- rhombohedral LaSb5O12(10-14) on rhombohedral GeTe(11-20): r²SCAN+rVV10 work of separation 0.66 J/m², shortest interatomic distance across the interface 1.78 Å, interface dipole potential step ΔV -0.44 eV
- InSe(0001) [P-6m2] with a tetragonal PbTiO3(100) overlayer: r²SCAN+rVV10 with HSE06 band edges valence-band edge of PbTiO3 above that of InSe -0.28 eV, conduction-band edge of PbTiO3 above that of InSe 1.48 eV
- trigonal ZrTe2(0001) on orthorhombic TlF3(101): r²SCAN+rVV10 shortest interatomic distance across the interface 2.96 Å, interface dipole potential step ΔV -2.51 eV
- orthorhombic V2B3(010) contact on loellingite FeAs2(101): r²SCAN+rVV10 with HSE06 band edges (remark: this method failed a lab check: a barrier's change between two metals on one substrate) Schottky barrier Φn 0.54 eV, Schottky barrier Φp 0.78 eV